Task: estimate the r²SCAN result for a neutral Pt-site vacancy (5-fold site) in Ca₂Pt₃InAl₄ (space group P-4m2) (30 atoms per supercell).
Answer: average displacement of first-nearest-neighbor atoms away from the defect site 0.001 angstrom and greatest distance moved by any host atom 0.066 angstrom

Q: What does HSE06 give for a neutral Cl vacancy in RbSnCl2I (space group P-1) (30-atom cell)?
A: The average displacement of first-nearest-neighbor atoms away from the defect site is 1.027 angstrom and the greatest distance moved by any host atom is 1.081 angstrom.

Task: estimate the PBEsol result for a neutral Ta-on-Mn antisite in TaMnIr₂ (space group P4/mmm) (32 atoms per supercell).
Answer: average displacement of first-nearest-neighbor atoms away from the defect site 0.060 angstrom and greatest distance moved by any host atom 0.154 angstrom

Task: estimate the r²SCAN result for a neutral Al-on-Pd antisite in PdCuZnAl (space group P4mm) (32 atoms per supercell).
Answer: average displacement of first-nearest-neighbor atoms away from the defect site 0.007 angstrom and greatest distance moved by any host atom 0.093 angstrom

Q: What does r²SCAN give for a neutral Ir vacancy (12-fold site) in YIr6Ge3Si (space group P-6m2) (33-atom cell)?
A: The average displacement of first-nearest-neighbor atoms away from the defect site is -0.026 angstrom and the greatest distance moved by any host atom is 0.085 angstrom.

Task: estimate the r²SCAN result for a neutral Mn vacancy in Rb3Mn2Br7 (space group I4/mmm) (24-atom cell) (remark: not the ground state).
Answer: average displacement of first-nearest-neighbor atoms away from the defect site 0.209 angstrom and greatest distance moved by any host atom 0.236 angstrom

Task: estimate the r²SCAN result for a neutral Se-on-Ag antisite (site 2 of 2) in K₂Ag₂TiSe₄ (space group C222) (36 atoms per supercell).
Answer: average displacement of first-nearest-neighbor atoms away from the defect site 0.193 angstrom and greatest distance moved by any host atom 0.356 angstrom

Task: estimate the r²SCAN result for a neutral Mg-on-Ni antisite in MgTiNi (space group P4/nmm) (24 atoms per supercell).
Answer: average displacement of first-nearest-neighbor atoms away from the defect site 0.075 angstrom and greatest distance moved by any host atom 0.155 angstrom

Task: estimate the r²SCAN result for a neutral Ga-on-La antisite (14-fold site) in La₅Ga₂Sn (space group I4/mcm) (32 atoms per supercell).
Answer: average displacement of first-nearest-neighbor atoms away from the defect site -0.027 angstrom and greatest distance moved by any host atom 0.259 angstrom

Q: What does r²SCAN give for a neutral O-site vacancy (next to 1 In, 1 Ir and 1 Sc) in Sc₂IrInO₈ (space group Cmmm) (24 atoms per supercell)?
A: The average displacement of first-nearest-neighbor atoms away from the defect site is 0.212 angstrom and the greatest distance moved by any host atom is 0.295 angstrom.

Q: What does r²SCAN give for a neutral Ta-on-Mo antisite in Ta7Mo (space group R-3m) (32-atom cell) (remark: doubtful: the result may have an error that comes from the set-up or the analysis)?
A: The average displacement of first-nearest-neighbor atoms away from the defect site is 0.048 angstrom.

Task: estimate the r²SCAN result for a neutral Ta-site vacancy (site 1 of 3) in Ta₆NbWC₈ (space group Immm) (32 atoms per supercell).
Answer: average displacement of first-nearest-neighbor atoms away from the defect site 0.003 angstrom and greatest distance moved by any host atom 0.139 angstrom